DFT-PBEsol gives Mn substituting for Al at the Σ5 (210)[001] symmetric tilt grain boundary in CsCl-type NiAl (1.36 solute atoms per nm²) (remark: not checked against measurements) a segregation energy relative to the equivalent site in bulk NiAl (negative if bound), most stable site of -0.26 eV.